First-principles data

LDA predicts that bismuth at the germanium position in NaAlGe (sodium aluminum germanide) (P4/nmm, tetragonal) (1 in every 8 substituted) has a density of states within about 0.4 eV of the Fermi energy of 0.185 states/eV per atom.
r²SCAN gives SiSn (Fm-3m) (remark: doubtful) a density of states within about 0.4 eV of the Fermi energy of 0.595 states/eV per atom.
r2SCAN+D3(BJ) predicts that phosphorus at the sulfur position in TaMoS2Se2 (P-6m2, hexagonal) (1 in every 8 substituted) has a density of states within about 0.4 eV of the Fermi energy of 0.397 states/eV per atom.
PBEsol gives C substituting for N in HfTiBN (R3m) (14.3% C) a density of states within about 0.4 eV of the Fermi energy of 0.252 states/eV per atom.
rev-vdW-DF2 predicts that phosphorus at the tellurium position in PtTe (platinum telluride) (R-3m, rhombohedral) (25% P doping, +1% biaxial strain in the (0001) plane) has a density of states within about 0.4 eV of the Fermi energy of 0.427 states/eV per atom.
PBE predicts that lead at the titanium position (site 2 of 2) in HfTiN2 (hafnium titanium nitride) (P2/m, monoclinic) (1 in every 6 substituted) has a density of states within about 0.4 eV of the Fermi energy of 0.384 states/eV per atom.
PBEsol predicts that B20 RhGe (P213) (remark: doubtful) has a density of states within about 0.4 eV of the Fermi energy of 0.327 states/eV per atom.
PBEsol predicts that aluminum at the iridium position in rutile iridium oxide (1 in every 8 substituted) has a density of states within about 0.4 eV of the Fermi energy of 0.443 states/eV per atom.
PBE predicts that niobium at the hafnium position (site 3 of 4) in Hf4S2Se3Te3 (P3m1, trigonal) (1 in every 12 substituted) (remark: doubtful) has a density of states within about 0.4 eV of the Fermi energy of 0.219 states/eV per atom.
LDA gives neutral antisite selenium on the germanium sublattice in GeSc2Se2Te2 (R3m, rhombohedral) (28-atom supercell) a density of states within about 0.4 eV of the Fermi energy of 0.250 states/eV per atom.
r²SCAN gives antimony at the niobium position in 3R-niobium disulfide (14.3% Sb doping) a density of states within about 0.4 eV of the Fermi energy of 0.372 states/eV per atom.
revPBE gives Zr2Mo2S7Br (Cm, monoclinic) (dopants far apart) (remark: doubtful) a density of states within about 0.4 eV of the Fermi energy of 0.364 states/eV per atom.